Q: What does DFT (PBEsol) give for TiNiGa (P-62m)?
A: The mean density of states in a window of roughly ±0.2 eV centred on E$_F$ is 0.652 states/eV per atom.

Task: estimate the DFT (PBEsol) result for Zr$_2$Ta$_3$C$_5$ (I4/mmm, No. 139).
Answer: mean density of states in a window of roughly ±0.2 eV centred on E$_F$ 0.305 states/eV per atom

Q: What does MS-PBEl give for the LaPdSi (11$\bar{2}$0) surface (P6$_3$/mmc, No. 194) (slab thickness = 8.4 Å)?
A: The mean density of states in a window of roughly ±0.2 eV centred on E$_F$ is 0.951 states/eV per atom.

Q: What does r2SCAN meta-GGA give for a film, in (101) orientation, of Ti$_5$Sb$_3$ (ca. 7 Å thick, outermost titanium exchanged for niobium)?
A: The mean density of states in a window of roughly ±0.2 eV centred on E$_F$ is 0.810 states/eV per atom.

Task: estimate the HSE06 hybrid DFT result for the (100) surface of Hf2PdSi2 (C2/m) (17.9 Å film).
Answer: mean density of states in a window of roughly ±0.2 eV centred on E$_F$ 0.302 states/eV per atom

Task: estimate the r2SCAN+rVV10 result for FeTi2Si2 (C2/m).
Answer: mean density of states in a window of roughly ±0.2 eV centred on E$_F$ 0.499 states/eV per atom

Task: estimate the DFT (PBEsol) result for the LaCrOSe$_2$ (010) surface (C2/m, No. 12) (slab thickness = 7.7 Å).
Answer: mean density of states in a window of roughly ±0.2 eV centred on E$_F$ 0.162 states/eV per atom, spin polarization near E$_F$ 92.93 % and maximum local spin moment 3.195 Bohr magnetons

Task: estimate the r2SCAN+SOC result for the TiIrZn$_2$ (110) surface (F$\bar{4}$3m, No. 216) (slab thickness = 6.5 Å) (remark: doubtful: the cell's symmetry or starting geometry may have kept it from a lower structure).
Answer: mean density of states in a window of roughly ±0.2 eV centred on E$_F$ 0.759 states/eV per atom

Task: estimate the DFT (PBEsol) result for the V$_3$SiC (001) surface (Pnma, No. 62) (slab thickness = 22.2 Å).
Answer: mean density of states in a window of roughly ±0.2 eV centred on E$_F$ 0.713 states/eV per atom

Q: What does optB88-vdW give for the ordered Hf$_{0.5}$Zr$_{0.5}$N (11$\bar{2}$0) surface (P$\bar{6}$m2, No. 187) (slab thickness = 4.7 Å)?
A: The mean density of states in a window of roughly ±0.2 eV centred on E$_F$ is 0.658 states/eV per atom.

Q: What does SOGGA give for the (100) surface of La4CoBi2 (I4/mmm) (12.4 Å film)?
A: The mean density of states in a window of roughly ±0.2 eV centred on E$_F$ is 0.881 states/eV per atom.

Q: What does r2SCAN meta-GGA give for the PtPd$_3$Bi$_8$ (0001) surface (R$\bar{3}$, No. 148) (slab thickness = 3.9 Å) (remark: doubtful)?
A: The mean density of states in a window of roughly ±0.2 eV centred on E$_F$ is 0.238 states/eV per atom.

Task: estimate the HSE06 hybrid DFT result for the PdPtGe (10$\bar{1}$0) surface (P6$_3$mc, No. 186) (slab thickness = 14.2 Å).
Answer: mean density of states in a window of roughly ±0.2 eV centred on E$_F$ 0.305 states/eV per atom

Task: estimate the DFT (PBEsol) result for the Ta$_4$NbW (110) surface (P4/mmm, No. 123) (slab thickness = 4.6 Å) (remark: doubtful).
Answer: mean density of states in a window of roughly ±0.2 eV centred on E$_F$ 1.255 states/eV per atom

Task: estimate the r2SCAN meta-GGA result for MnGeTe$_3$ (R$\bar{3}$, No. 148).
Answer: mean density of states in a window of roughly ±0.2 eV centred on E$_F$ 0.370 states/eV per atom, spin polarization near E$_F$ 99.82 % and maximum local spin moment 4.239 Bohr magnetons

Task: estimate the DFT-LDA result for the (110) surface of Ir2ZnAl (Fm-3m) (10.6 Å film) (remark: doubtful).
Answer: mean density of states in a window of roughly ±0.2 eV centred on E$_F$ 0.527 states/eV per atom